| crystal | symmetry | system | functional | remark | highest-frequency Γ mode without LO–TO splitting [cm-1] |
|---|---|---|---|---|---|
| GaI2InSe2 | Cm | +0.75% (010) biaxial strain | HSE06+D3(BJ) | without LO-TO splitting | 268 |
| hcp Hf | - | - | r2SCAN | without LO-TO splitting | 94 |
| GaSeI | C2/m | - | LDA | without LO-TO splitting | 280 |
| Ge5Si3 | R3m | ε_[11-20] = +2.4%, uniaxial | GFN1-xTB (tight binding) | without LO-TO splitting | 328 |
| BaF6Si | Fm-3m | +1.5% (001) biaxial strain | r²SCAN+D3(BJ) | without LO-TO splitting | 711 |
| PbSb2O6-type CaO6Sb2 | P-31m | - | PBEsol | without LO-TO splitting | 639 |
| Ca2SiO4 | Fddd | - | rigid-ion Morse (force field) | without LO-TO splitting | 926 |
| cadmium mercury telluride (Cd2Hg5Te7) | R3m | - | MACE-MPA-0 (machine-learned potential) | without LO-TO splitting | 140 |
| Hf-Cr-Pt compound HfCrPt4 | Pmmm | - | r2SCAN | not the ground state; doubtful; without LO-TO splitting | 203 |
| Sc2O2Se | P-3m1 | - | PBEsol | without LO-TO splitting | 495 |
| MnZnGa | P4/nmm | - | HSE06 | doubtful; without LO-TO splitting | 229 |
| cadmium zinc sulfide (CdZn4S5) | R3m | constrained to the CdZn4Se5 lattice | PET-OMAD-S (machine-learned potential) | without LO-TO splitting | 289 |